Simulation summary

Q: What does r2SCAN+D3(BJ) give for CdI2-type TiTe₂ (sheared by +4.5% between the [11̄00] and [112̄0] axes)?
A: The lowest optical phonon at the zone centre (negative if imaginary) is 102.5 cm⁻¹.

Q: What does HSE06 give for CsK3Te2 (space group P-4m2) (on the lattice of CsK3Se2)?
A: The calculated band gap is 2.90 eV.

Task: estimate the r²SCAN result for SrAg₂SiS₄ (space group I222).
Answer: electron effective mass 0.29 electron masses

Q: What does PBEsol give for YCo3B2 (space group P6/mmm) (at 15 GPa) (remark: without LO-TO splitting)?
A: The highest zone-center phonon is 690 cm⁻¹.

Task: estimate the HISS result for MgZn₄Se₂Te₃ (space group R3m).
Answer: calculated band gap 1.97 eV

Q: What does TM give for Cu₃TaS₃Te (space group R3m)?
A: The volume is 21.0 Å³ per atom.

Task: estimate the PET-OMat-S (machine-learned potential) result for VRh₂Ag (space group Ama2).
Answer: shear modulus (Hill average) 68.82 GPa, Young's modulus (Hill average) 182.4 GPa, Poisson's ratio (Hill average) 0.325, longitudinal speed of sound in a polycrystal 5.060 km/s, transverse speed of sound in a polycrystal 2.577 km/s and elastic Debye temperature 351.7 K

Task: estimate the HSE06 result for PbZn₃TeSe₃ (space group Pm).
Answer: calculated band gap 1.68 eV

Task: estimate the MS2 result for Zr₂MoC₂N (space group P3̄m1).
Answer: density of states within about 0.2 eV of the Fermi level 0.327 states/eV per atom

Q: What does SCAN+rVV10 give for Zn₂HfO₄ (space group C2/m)?
A: The hole mass (harmonic mean over directions) is 1.293 m_e.

Q: What does revTPSS give for TaWCN (space group Pmn21) (remark: doubtful: it includes the strain energy of another functional's geometry)?
A: The formation energy is -0.49 eV per atom.

Task: estimate the HSE06+BSE result for ScAlSi₂O₇ (space group C2).
Answer: binding energy of the lowest direct exciton 1.281 eV, energy of the lowest bright exciton 5.413 eV and refractive index at 589 nm with excitons 1.845